According to HSE06 ΔSCF on r2SCAN geometries, an In atom (neighbours O at 2.01, 2.10, 2.11 and 2.20 Å; H at 1.99 Å; nearest metal In at 3.06 Å; 1.99 Å from the defect) at an O vacancy holding two H (charge +2; as one H on metal and a hydroxyl; the missing O was bonded to 4 In; nearest metals In at 2.1 Å, In at 2.2 Å, In at 2.3 Å, In at 2.3 Å and In at 3.4 Å) in amorphous indium gallium zinc oxide with an atomic ratio of In:Ga:Zn = 10:1:1 (remark: not checked against measurements; a learned potential made the glass; without the cell's charged background, about 0.2 eV higher per unit of positive charge) has an In 3d core-level shift (CLS) from the mean In binding energy in the pristine film of 0.25 eV.